Computed values

transition-state theory on r2SCAN+rVV10 (no better than guessing on published processes) predicts that the initial uptake of HfCl4 after the inhibitor ethanol (100 Pa; a layer with a one-molecule gap in each cell wherever it stays) on bare Mo(110) vs. a-SiO2 (4.1 OH/nm²) (precursor pressure at the surface 10 Pa) (remark: this method missed its lab check on sticking probabilities; first steps on ideal surfaces, not a film's selectivity; one patch of a glass that a learned potential made; the slab has a lower form; this approach missed its lab check on selectivity; uptake on Mo(110) is rough) has a log10 of the Mo(110)/SiO2 uptake rate ratio at 150 °C of -7.2.